DFT results

Task: estimate the HSE12 result for a sheet of Bi2Sb2S3Te3.
Answer: conduction band minimum below the vacuum level 4.81 eV